Y6Cu16Al7 (Fm-3m), interstitial H by r²SCAN -> interstitial hydrogen binding energy 1.25 eV, lattice volume expansion due to a single hydrogen interstitial -2.8 Å³, Δμ_tot of the cell upon incorporation of a single H atom 0.00 Bohr magnetons
Ti2CoGa8 (P4/mmm), interstitial H by r²SCAN -> interstitial hydrogen binding energy -0.89 eV, lattice volume expansion due to a single hydrogen interstitial 3.9 Å³, Δμ_tot of the cell upon incorporation of a single H atom 0.00 Bohr magnetons
LaPt2B2C (I4/mmm), interstitial H by r²SCAN -> interstitial hydrogen binding energy -1.08 eV, lattice volume expansion due to a single hydrogen interstitial 2.9 Å³, Δμ_tot of the cell upon incorporation of a single H atom 0.00 Bohr magnetons
PtZrLa (P4/nmm), hydrogen in an interstitial position by r²SCAN -> interstitial hydrogen binding energy 0.46 eV, lattice volume expansion due to a single hydrogen interstitial 2.2 Å³, Δμ_tot of the cell upon incorporation of a single H atom 0.00 Bohr magnetons
Ga4NiLu (Cmcm), hydrogen in an interstitial position by r²SCAN -> interstitial hydrogen binding energy -0.63 eV, lattice volume expansion due to a single hydrogen interstitial 3.9 Å³, Δμ_tot of the cell upon incorporation of a single H atom 0.00 Bohr magnetons
TbAl2 (terbium dialuminide) (P6/mmm), hydrogen in an interstitial position by r²SCAN (remark: 4f moments left out) -> interstitial hydrogen binding energy 0.17 eV, lattice volume expansion due to a single hydrogen interstitial 0.3 Å³, Δμ_tot of the cell upon incorporation of a single H atom 0.00 Bohr magnetons
Sr5Al9 (R-3m), interstitial H by r²SCAN -> interstitial hydrogen binding energy 0.09 eV, lattice volume expansion due to a single hydrogen interstitial 0.2 Å³, Δμ_tot of the cell upon incorporation of a single H atom 0.00 Bohr magnetons
AlPdTm (Pnma), hydrogen in an interstitial position by r²SCAN (remark: 4f moments left out) -> interstitial hydrogen binding energy 0.13 eV, lattice volume expansion due to a single hydrogen interstitial 2.6 Å³, Δμ_tot of the cell upon incorporation of a single H atom 0.00 Bohr magnetons